First-principles data

[rSCAN] Mg2SSe (110) in I-42d, 10.2 Å film: calculated smallest direct gap = 3.445 eV
[optPBE-vdW] Ag2Bi2O2SSe in P4mm, lead dopant on a bismuth site (site 2 of 2), 1 in 8: calculated widest gap near the Fermi level = 0.489 eV, calculated gap between filled and empty levels = 0.000 eV
[rVV10] SnTe2 in P63mc, I substituting for Te (site 1 of 2), 1 in 16 (remark: doubtful: it relaxed to a cell whose proportions differ from the given one's by over 8%): density of states within about 0.4 eV of the Fermi level = 0.656 states/eV per atom
[r2SCAN meta-GGA] Ti2Co3Al2 in R3m, (11-20) surface, 5.5 Å film (remark: doubtful): mean distance to the nearest neighbour = 2.400 Å, distance between the film's outermost nuclei = 4.523 Å, shortest distance between two atoms = 2.346 Å
[MACE-MPA-0 (machine-learned potential)] Ti2ZrMoC4 in R3m, neutral molybdenum antisite on the zirconium site, 32-atom cell, from the pure elements: formation energy = 1.58 eV
[HSE06 hybrid DFT] NbRh in P4/mmm, Pd substituting for Rh, 25% Pd: density of states within about 0.4 eV of the Fermi level = 0.659 states/eV per atom
[HISS+SOC] Na2TlPS4 (100) in I-42m, 3.5 Å film: calculated smallest direct gap = 2.970 eV
[rSCAN] Ga5Al3As2Sb6 in Pm, neutral antimony antisite on the gallium site (site 5 of 5), 32-atom cell, from the pure elements (remark: doubtful: it includes the strain energy of another functional's geometry): formation energy = 1.68 eV
[HSE06 hybrid DFT] Ga6Al9As2P10Sb3 in P1, far pair: shortest distance between the two As atoms = 6.697 Å
[Stillinger-Weber (force field)] Hg2Zn3S5 in Imm2 (remark: without LO-TO splitting): highest zone-center phonon = 456 cm-1
[LC-ωPBE] Mg2AgGaSe4 in I-42m, Pt substituting for Ag, 1 in 8: calculated widest gap near the Fermi level = 6.339 eV, calculated gap between filled and empty levels = 6.339 eV, net spin moment of the cell = 1 μB, largest spin moment on one atom = 0.663 μB
[r²SCAN+D4+SOC] Bi4As3 in R-3m: density of states within about 0.4 eV of the Fermi level = 0.498 states/eV per atom
[r²SCAN+rVV10] Co6Mg3Al2Si in Immm: formation energy = -0.15 eV/atom
[HSE06 hybrid DFT] Pd3Te2 (100) in Cmcm, 5.8 Å film: work function = 4.70 eV
[HISS] YNb2Pd9 in I4/mmm: density of states within about 0.4 eV of the Fermi level = 0.268 states/eV per atom
[HSE06 hybrid DFT] CuAuO2 (10-10) in P63/mmc, 10.3 Å film (remark: doubtful): work function = 6.26 eV